Crystal; Space group; Functional; Remark; E_form [eV/atom]
Mn3IrN; Pm-3m, no. 221; DFT (r2SCAN); "not the ground state; doubtful"; 0.09
In2AsAl2P5; I-4m2, no. 119; DFT (PBEsol); -; -0.19
VIrRhCo; Pmmm; DFT (r2SCAN); -; -0.32
V2Co3Ni; C2; DFT (PBEsol); -; -0.14
Sc4CAs2; I4/mmm, no. 139; OFR2; -; -1.06
LiTaRuSi; F-43m, no. 216; DFT (r2SCAN); -; -0.53
SrMoSe4; I4_1/amd, no. 141; DFT (PBEsol); -; -0.73
PbHSeBr; P6_3mc, no. 186; DFT (r2SCAN); -; -0.58
barium aluminum niobate (Ba2AlNbO6); Fm-3m, no. 225; DFT (PBEsol); -; -3.11
HfSn2S2Se4; P3m1, no. 156; HSE06+D3(BJ); doubtful: it includes the strain energy of another functional's geometry; -0.87
HfRu2NiGe2; P-4m2; MACE-MPA-0 (machine-learned potential); -; -0.26
KAgO2; Pmmm; PBEsol+D3(BJ); doubtful: it includes the strain energy of another functional's geometry; -0.75
YSc2GaN4; Cm; DFT (PBEsol); -; -1.48
Hf2Ag2ZnF14; C2/m; SevenNet-l3i5 (machine-learned potential); -; -2.79
RaVF6; R-3m, no. 166; DFT (r2SCAN); -; -3.62
Lu2AsTe; P63/mmc; MS0; -; -1.43
BaTiTe3; P3m1, no. 156; LAK; -; -0.86
GaAl5As4Sb2; P3m1, no. 156; AM05; doubtful: it includes the strain energy of another functional's geometry; -0.24
BaRhPb3; I4mm, no. 107; BEEF-vdW; -; -0.35
RuAgCu2; P2/m, no. 10; DFT (r2SCAN); doubtful: it includes the strain energy of another functional's geometry; 0.34
SrPbO2; P-3m1, no. 164; hybrid DFT (HSE06); -; -1.69
Zn2SbPO6; Cmcm, no. 63; DFT (PBEsol); -; -1.80
BaAg2ZrTeS2Se; P1, no. 1; DFT (LDA); doubtful: it includes the strain energy of another functional's geometry; -1.02
SnIn4Te7; P-3m1, no. 164; vdW-DF2; -; -0.24